Simulation summary

[DD-r2SCANH with spin-orbit coupling] hexagonal BaTiO3 in P63/mmc: DD-r2SCANH minimum direct gap minus fundamental gap = 0.00 eV
[DD-r2SCANH with spin-orbit coupling] scheelite-type BaWO4: DD-r2SCANH minimum direct gap minus fundamental gap = 0.06 eV
[DD-r2SCANH] Th2S3-type Ti2O3 in Pnma, No. 62: DD-r2SCANH minimum direct gap minus fundamental gap = 0.10 eV
[DD-r2SCANH] LiCN5H2 in P2_1/c, No. 14: DD-r2SCANH minimum direct gap minus fundamental gap = 0.00 eV
[DD-r2SCANH with spin-orbit coupling] monoclinic Y2O3 in C2/m: DD-r2SCANH minimum direct gap minus fundamental gap = 0.21 eV
[DD-r2SCANH with spin-orbit coupling] AcGaO3 in Pm-3m, No. 221: DD-r2SCANH minimum direct gap minus fundamental gap = 0.00 eV
[DD-r2SCANH with spin-orbit coupling] Cu2MgSiTe2S2 in C2, No. 5: DD-r2SCANH minimum direct gap minus fundamental gap = 0.00 eV
[DD-r2SCANH with spin-orbit coupling] ZnAlAsSe in R3m, No. 160: DD-r2SCANH minimum direct gap minus fundamental gap = 0.00 eV
[DD-r2SCANH with spin-orbit coupling] Rb2SrBr4 in Pbam: DD-r2SCANH minimum direct gap minus fundamental gap = 0.00 eV
[DD-r2SCANH with spin-orbit coupling] tetragonal Sr2ZnMoO6: DD-r2SCANH minimum direct gap minus fundamental gap = 0.19 eV
[DD-r2SCANH with spin-orbit coupling] ZnSn3Nb2O9 in Cm: DD-r2SCANH minimum direct gap minus fundamental gap = 0.67 eV
[DD-r2SCANH with spin-orbit coupling] K3SbSe3 in P2_13, No. 198: DD-r2SCANH minimum direct gap minus fundamental gap = 0.00 eV
[DD-r2SCANH with spin-orbit coupling] Ga2Si2O7 in P21/c: DD-r2SCANH minimum direct gap minus fundamental gap = 0.04 eV
[DD-r2SCANH] Ca3MgO4 in Cmmm, No. 65: DD-r2SCANH minimum direct gap minus fundamental gap = 0.07 eV
[DD-r2SCANH with spin-orbit coupling] LiSrP in P6_3/mmc, No. 194: DD-r2SCANH minimum direct gap minus fundamental gap = 0.11 eV
[DD-r2SCANH with spin-orbit coupling] Bi3ScO6 in R-3, No. 148: DD-r2SCANH minimum direct gap minus fundamental gap = 0.12 eV